DFT results

Mn3Al (space group I4/mmm, no. 139), ε_biax = +1% in the (001) plane / r2SCAN (remark: doubtful) / strain energy per atom: 1.223 meV/atom / average in-plane normal stress (+ tensile, − compressive): 1.638 GPa
HfTiO4 (hafnium titanate) (space group C2, no. 5), ε_biax = -1% in the (001) plane / PBEsol / strain energy per atom: 1.827 meV/atom / average in-plane normal stress (+ tensile, − compressive): -2.187 GPa
SnGeO4 (space group Pmn21), +1.5% uniaxial strain along [100] / MACE-MPA-0+D3(BJ) (machine-learned potential) / strain energy per atom: 2.098 meV/atom / uniaxial stress (tension positive): 4.091 GPa
Hf3Zr2O10 (space group R-3m), +4.5% biaxial strain in the (10-10) plane, other dimensions held / PET-OMat-S (machine-learned potential) / strain energy per atom: 68.95 meV/atom / average in-plane normal stress (+ tensile, − compressive): 20.02 GPa
MgZnO2 (space group Cm, no. 8), under uniaxial strain of -1.2% in the [010] direction / r2SCAN / strain energy per atom: 0.728 meV/atom / uniaxial stress (tension positive): -1.572 GPa
Li4ScNbN4 (space group P2/m), -2% uniaxial strain along [100] / PET-MAD-S 1.6 (machine-learned potential) / strain energy per atom: 2.397 meV/atom / uniaxial stress (tension positive): -4.176 GPa
Ta2W3C2N3 (space group P3m1), +1% biaxial strain in the (0001) plane, other dimensions held / PET-OMAD-S (machine-learned potential) / strain energy per atom: 5.112 meV/atom / average in-plane normal stress (+ tensile, − compressive): 7.688 GPa
WMoS4 (space group P-6m2, no. 187), +3% biaxial (0001) strain at constant perpendicular cell length / GFN1-xTB (tight binding) (remark: doubtful: it relaxed to a cell whose proportions differ from the given one's by over 8%) / strain energy per atom: 20.05 meV/atom / average in-plane normal stress (+ tensile, − compressive): 5.849 GPa
CdF2 (cadmium fluoride) (space group P42/mnm, no. 136), ε_biax = -2.4% in the (001) plane / PBE / strain energy per atom: 5.204 meV/atom / average in-plane normal stress (+ tensile, − compressive): -2.091 GPa
Ta3NbO10 (space group Pm), +2% biaxial strain in the (001) plane / PBEsol / strain energy per atom: 9.520 meV/atom / average in-plane normal stress (+ tensile, − compressive): 5.612 GPa
CsNaF2 (space group R-3m, no. 166), ε_biax = +0.5% in the (0001) plane / revPBE / strain energy per atom: 0.141 meV/atom / average in-plane normal stress (+ tensile, − compressive): 0.197 GPa
TiSn2S4Se2 (space group P3m1, no. 156), [1-100]–[0001] shear strain: +2.25% / rev-vdW-DF2 / strain energy per atom: 0.333 meV/atom / shear component of the stress tensor: 0.230 GPa